DFT results

At the r²SCAN+rVV10 with HSE06 band edges level, P63/mmc InGaO3(10-10) on P63mc CdS(10-10) shows a valence offset (film less substrate) of -1.06 eV and a conduction offset (film less substrate) of 0.05 eV.
According to r²SCAN+rVV10, the fluorite-type NiSi2(111)/fluorite-type HgF2(111) interface (remark: this method failed a lab check: work of separation) has a work of separation of 2.03 J/m².
At the r2SCAN level, a PdIn/O-terminated diamond(001) stack shows an interface energy of -1.77 J/m².
According to r²SCAN+rVV10, the InSe(0001) [P-6m2]/orthorhombic Ca3SiO(110) interface has a work of separation of 0.82 J/m², a shortest distance across of 2.33 Å and an interface dipole of 1.94 eV.
At the r²SCAN+rVV10 level, the fcc Pd(100)/perovskite LaLuO3(100) interface shows a shortest distance across of 2.03 Å and an interface dipole of 1.34 eV.
At the r2SCAN level, Au/InP junction, Au(001) on InP(001), with S_P at the interface (sheet concentration of 1.43×10¹⁴ atoms/cm²) (remark: a lone dopant may differ; an idealized interface; this method failed its lab check on Si and Ge) shows an energy relative to the main interface site (in place of P, in the interior of InP) of 0.80 eV, an energy relative to the main interface site (in place of P, in the sixth atomic layer of InP) of 0.53 eV, an energy relative to the main interface site (in place of P, in the fourth atomic layer of InP) of 0.31 eV and an energy relative to the main interface site (in place of P, in the second atomic layer of InP) of 0.00 eV.
At the r²SCAN+rVV10 level, the α-Ge3N4(10-10)/orthorhombic Sr2Ta2O7(010) interface shows a work of separation of 1.86 J/m², a shortest distance across of 1.82 Å and an interface dipole of 1.96 eV.
At the r²SCAN+rVV10 with HSE06 band edges level, BiOI on PtSe2 (remark: this method failed a lab check: barrier for holes) shows a hole barrier from the lower sheet into the upper of 0.981 eV.
According to r2SCAN, Ga impurity on a mixed (Ge,Si) site at the interface between NiSi0.5Ge0.5(10-1) and Si0.5Ge0.5(111) (sheet concentration of 0.94×10¹⁴ atoms/cm²) (remark: an idealized interface; this method failed its lab check) has a segregation energy (from the interior of Si0.5Ge0.5) of -0.85 eV, a segregation energy (from the interior of NiSi0.5Ge0.5) of -0.22 eV and a shift of the electron barrier (doped less clean) of 0.06 eV.
According to r²SCAN+rVV10 with HSE06 band edges, P31c Si3N4(10-10) on Fm-3m MgSe(100) has a valence offset (film less substrate) of -1.76 eV and a conduction offset (film less substrate) of 1.84 eV.
According to r²SCAN with HSE06 band edges, a Ti5Si3/Si(111) stack, with interfacial Ir (remark: this method failed its lab check) has an electron barrier of 0.39 eV and a hole barrier of 0.73 eV.
At the r2SCAN level, a ZrIr3/ZnO(0001) stack shows an interface energy of -0.85 J/m².